formula & system & theory & remark & energy relative to 0.75 perovskite SrTiO3 + 0.25 perovskite NaTaO3 [meV per formula unit] \\
\hline
(Na, Ta) co-substituted perovskite SrTiO₃ (2 Na on Sr sites and 2 Ta on Ti sites per 8 formula units) & single quasirandom configuration, fully relaxed at zero pressure & r2SCAN+rVV10 & not checked against measurements & 66.8 \\